DFT results

According to LAK, GaAl2Sb3 (P3m1) has a theoretical band gap of 0.94 eV.